First-principles data

* a 4-atom Mo cluster on fluorinated α-Al2O3(0001), with 15.3 bridging F per nm², lowest form found, unreacted with the surface: HSE06+D3(BJ)//r2SCAN+rVV10 (remark: the same calculation in r2SCAN+rVV10 missed its lab check; the flat form isn't level) −E_form per atom of the adsorbed cluster, relative to isolated adatoms (positive = stable) 1.61 eV, average energy per atom needed to remove all atoms of the cluster from the surface to vacuum as free atoms 1.92 eV, energy to split into supported clusters of 2 and 2 atoms 1.85 eV
* In cluster with 3 atoms on W(110), lowest form found, unreacted with the surface: RPBE (remark: the same calculation in r2SCAN+rVV10 missed its lab check) −E_form per atom of the adsorbed cluster, relative to isolated adatoms (positive = stable) 0.10 eV, dissociation energy for loss of one atom as an isolated adatom 0.17 eV, average energy per atom needed to remove all atoms of the cluster from the surface to vacuum as free atoms 2.65 eV
* Ag_4 cluster on the bare (0001) surface of θ-TaN with Ta as the outermost layer, lowest form found, unreacted with the surface: RPBE (remark: the same calculation in r2SCAN+rVV10 missed its lab check) −E_form per atom of the adsorbed cluster, relative to isolated adatoms (positive = stable) -0.05 eV, dissociation energy for loss of one atom as an isolated adatom -0.08 eV, E_form per atom (vs. bulk metal) -0.52 eV, average energy per atom needed to remove all atoms of the cluster from the surface to vacuum as free atoms 2.54 eV, energy to split into supported clusters of 2 and 2 atoms -0.07 eV
* a 6-atom Ru cluster on α-cristobalite SiO2(101) with 4.9 Si-CH3 per nm², lowest form found, unreacted with the surface: rev-vdW-DF2 (remark: the same calculation in r2SCAN+rVV10 missed its lab check; rests on an intact structure that is metastable against reacting with the surface; the program warned about an electronic state) −E_form per atom of the adsorbed cluster, relative to isolated adatoms (positive = stable) 3.05 eV, dissociation energy for loss of one atom as an isolated adatom 3.60 eV, energy to split into supported clusters of 4 and 2 atoms 5.30 eV, energy to split into supported clusters of 3 and 3 atoms 6.11 eV
* cluster of 2 Zn atoms on the clean Ti termination of TiN(111), lowest form found, unreacted with the surface: r2SCAN+rVV10 (remark: this method missed its lab check; the slab's magnetism may be an artefact) −E_form per atom of the adsorbed cluster, relative to isolated adatoms (positive = stable) 0.08 eV, dissociation energy for loss of one atom as an isolated adatom 0.16 eV, E_form per atom (vs. bulk metal) -0.31 eV, average energy per atom needed to remove all atoms of the cluster from the surface to vacuum as free atoms 1.99 eV
* a 4-atom Rh cluster on Mo(110), lowest form found, unreacted with the surface: RPBE (remark: the same calculation in r2SCAN+rVV10 missed its lab check) −E_form per atom of the adsorbed cluster, relative to isolated adatoms (positive = stable) 0.08 eV, dissociation energy for loss of one atom as an isolated adatom 0.19 eV, E_form per atom (vs. bulk metal) -0.54 eV, average energy per atom needed to remove all atoms of the cluster from the surface to vacuum as free atoms 5.53 eV, energy to split into supported clusters of 2 and 2 atoms 0.33 eV
* a 2-atom Mo cluster on hydroxylated monoclinic HfO2(-111), with 2.3 terminal OH and 2.3 bridging OH per nm², lowest form found, unreacted with the surface: rev-vdW-DF2 (remark: the same calculation in r2SCAN+rVV10 missed its lab check) −E_form per atom of the adsorbed cluster, relative to isolated adatoms (positive = stable) 1.57 eV, dissociation energy for loss of one atom as an isolated adatom 3.14 eV, E_form per atom (vs. bulk metal) 3.38 eV, average energy per atom needed to remove all atoms of the cluster from the surface to vacuum as free atoms 3.38 eV
* a 2-atom Bi cluster on monolayer h-BN, lowest form found, unreacted with the surface: r2SCAN+rVV10 (remark: this method missed its lab check) −E_form per atom of the adsorbed cluster, relative to isolated adatoms (positive = stable) 1.11 eV, dissociation energy for loss of one atom as an isolated adatom 2.23 eV, average energy per atom needed to remove all atoms of the cluster from the surface to vacuum as free atoms 1.29 eV